Simulation summary

Crystal, Space group, Theory, Remark, Energy of formation [eV per atom]
GaB4As3PSb, P1, optPBE-vdW, doubtful: it includes the strain energy of another functional's geometry, 0.03